DFT results

Cs₂PbClI₅ (space group I4mm) was studied in r2SCAN+rVV10, where its average DOS within approximately ±0.4 eV of the Fermi level equals 0.564 states/eV per atom.